We ran DFT-r2SCAN on the (010) face of petedunnite (CaZnSi2O6) in C2/c and found that its surface energy is 0.95 J/m².
When the (103) face of TiCo4Be3 in P4/mmm (spin-restricted) is calculated with DFT-r2SCAN, the surface energy is 3.17 J/m².
We ran DFT-PBEsol on the (310) face of A15 Mo3Si and found that its surface energy is 3.07 J/m².
When the (11-20) surface of Ba8La15LuO32 in R-3m is calculated with DFT-r2SCAN, the surface energy is 0.93 J/m².
When the (12-32) face of Cs4BaCl6 in R-3c is calculated with r2SCAN+rVV10, the surface energy is 0.26 J/m².
When the (110) surface of Cu4Ag3 in I4/mmm is calculated with DFT-r2SCAN, the surface energy is 1.27 J/m².
When the (30-31) face of CaNi3Al2 in P6/mmm (spin-restricted) is calculated with DFT-r2SCAN, the surface energy is 1.67 J/m².
When the (001) surface of C16 Zr2Ni in I4/mcm (no spin) is calculated with r2SCAN+rVV10, the surface energy is 2.20 J/m².